First-principles data

Pb2ZrTiO6 [R3m], Ag on Zr's site
functional: DD-RSH-CAM
nearest-neighbour distance dNN of Ag (neighbour: O), charge -2: 2.09 Å
off-center distance of the Ag dopant, charge state -2: 0.12 Å
nearest-neighbour distance dNN of Ag (neighbour: O), charge -3: 2.15 Å
off-center distance of the Ag dopant, charge state -3: 0.36 Å